DFT results

trigonal SrGeOsO₆ [P312] by DFT-r2SCAN => net moment 0.00 μB per atom
orthorhombic Dy₂NiO₄ [Cmce] by r2SCAN+U => volume 12.1 Å³ per atom
half-Heusler titanium cobalt antimonide [F4̄3m] by DFT-r2SCAN => energy of formation -0.66 eV per atom
orthorhombic Li₂ScInBr₆ [Cmc2₁] by DFT-HSE06 => computed band gap 2.31 eV
LuOF [P4/nmm] by rev-vdW-DF2 => computed band gap 4.39 eV
cubic Li₂HgSn [Fm3̄m] by DFT-r2SCAN => net moment 0.00 μB per atom
monoclinic hexavanadium tridecaoxide [Cm] by DFT-r2SCAN => density 3.88 g/cm³, energy above competing phases 39 meV/atom, cohesive energy 5.97 eV/atom, states at Fermi level 0.27 per eV per atom [experiment: V6O13 (C2/m): density 3.92 g/cm³]
hexagonal aluminium diboride [P6/mmm] by DFT-r2SCAN => density 3.18 g/cm³, energy above competing phases 18 meV/atom, cohesive energy 5.37 eV/atom, states at Fermi level 0.12 per eV per atom [experiment: density 3.19 g/cm³ (hexagonal, X-ray)]
NbO2F [Pma2] by r2SCAN+D4 => energy of formation -3.09 eV per atom
hexagonal K₂Nb₃Tc₃Te₆ [P6̄] by r2SCAN+rVV10 => net moment 0.00 μB per atom
Au2IBr [Cmme], gap: HSE06, wavelength: 589, thickness: 500 by r2SCAN+rVV10 with independent particles and HSE06's gap => electronic permittivity by independent particles 6.36
orthorhombic Tl₂Ca₂O₅ [Cmc2₁] by DFT-r2SCAN => bulk modulus 108 GPa
trigonal RaBa₃Nb₂O₉ [P3] by DFT-PBEsol => net moment 0.00 μB per atom
tetragonal thallium cadmium trifluoride [P4mm] by DFT-r2SCAN => net moment 0.00 μB per atom
tetragonal Ba₂ScOsO₆ [I4/mmm] by DFT-r2SCAN => volume 13.6 Å³ per atom
tetragonal Ca₂Sn₂Si₃O₁₂ [I4₁/acd] by r2SCANh => energy of formation -2.77 eV per atom
Li14Si3O13 [C2] by a learned potential, on a structure that the potential relaxed and DFT didn't => volume by a learned potential, on a structure that it relaxed and DFT didn't 8.92 Å³ per atom, formation energy by a learned potential, on a structure that it relaxed and DFT didn't -2.590 eV per atom, energy above rivals by a learned potential, on a structure that it relaxed and DFT didn't 33 meV per atom
NaLaZnWO6 [C2/m] by DFT-HSE06 => computed least direct gap 4.78 eV
tetragonal NpMn₂Ge₂ [I4/mmm] by DFT-PBE => net moment 0.03 μB per atom
NbSeCl3 [P2/c] by DFT-PBE => net moment 0.00 μB per atom
rhombohedral tungsten sulfide selenide [R3m] by vdW-DF-cx => computed excess of a free layer's least direct gap over its band gap 0.00 eV, depth of a free layer's highest filled level below the vacuum's 5.54 eV, step in the vacuum level across a free layer 0.71 eV, computed excess of a free layer's band gap over the crystal's 0.91 eV, net moment of a free layer 0 μB per nm²
Ra2LaPaO6 [C2/m] by DFT-HSE06 => energy of formation -3.35 eV per atom
triclinic MgV₈O₉ [P1̄] by DFT-r2SCAN => energy of formation -2.30 eV per atom
orthorhombic NaTh₃PSe₅ [Pmn2₁] by r2SCAN+rVV10 => mass that the first step gives off as Se 3.4 %
rhombohedral iridium(VI) fluoride [R3̄] by DFT-r2SCAN => density 5.04 g/cm³, energy above competing phases -492 meV/atom, cohesive energy 3.41 eV/atom [experiment: IrF6 (phase not stated): density 4.82 g/cm³]
monoclinic NaPt₂AlO₆ [C2/m] by r2SCAN+rVV10 => volume 12.7 Å³ per atom
TiCuSn [P63/mmc] by DFT-r2SCAN => density 7.63 g/cm³, energy above competing phases 21 meV/atom, cohesive energy 4.17 eV/atom, states at Fermi level 0.37 per eV per atom
monoclinic LiGa₂BrCl₆ [Cc] by TASK => computed excess of the least direct gap over the band gap in TASK 0.01 eV
monoclinic Na₂Ir₃PdB₄ [C2] by DFT-r2SCAN => density 8.95 g/cm³, energy above competing phases -15 meV/atom, cohesive energy 5.61 eV/atom, states at Fermi level 0.18 per eV per atom
BaAg2Hg2O4 [P4/nbm] by r2SCAN+rVV10 => net moment 0.00 μB per atom
Hf9Fe2Ni6 [P-31m] by DFT-r2SCAN => computed band gap 0.00 eV
quadruple perovskite CaCu₃Fe₄O₁₂ [Im3̄], element: Cu by PBEsol, harmonic => lowest optical phonon at Γ (negative if imaginary) by PBEsol 159 cm⁻¹, highest phonon at Γ without the LO shift by PBEsol 631 cm⁻¹, lowest phonon among the waves that double the cell (negative if imaginary) by PBEsol 129 cm⁻¹, most imaginary phonon (negative, or 0 if there is none) by PBEsol 0 cm⁻¹, top of the phonon spectrum by PBEsol 656 cm⁻¹, mean phonon frequency by PBEsol 376 cm⁻¹